DFT results

When NiPdPt2Sn2 [Pm] is calculated with r²SCAN, the volume is 17 Å3/atom. When an atomically thin sheet of CoCl₃ (cobalt trichloride) is calculated with r²SCAN, the electron affinity (EA) is 5.2 eV. When the point defect Ga_Pt in Fe₄Pt [I4/m, tetragonal] (1 of 5 replaced) is calculated with r²SCAN, the density of states within about 0.4 eV of the Fermi energy is 0.522 states/eV per atom, the spin polarization ratio near the Fermi energy is -44.32 %, the net magnetic moment of the simulation cell (spin only) is 58.1 μ_B and the max. atomic spin moment ms is 2.976 μ_B. We ran r²SCAN on the point defect V_Cr[0] in CrPt₂Al [P4/mmm, tetragonal] (32 atoms per supercell) and found that its average outward displacement of the defect's nearest neighbors is -0.047 angstrom and its maximum displacement of a host atom from its unrelaxed position is 0.083 angstrom.